Computed values

With r2SCAN meta-GGA, we obtain for an Y atom occupying a Zr lattice site in GaPtZr (P$\bar{6}$2c) (1 of 12 replaced) a substitution energy of -0.1 eV.
Calculations on Ca substituting for Sr (14-fold site) in Sr3Pd (Cmcm) (1 in 18) with r2SCAN meta-GGA yield a substitution energy of 0.0 eV.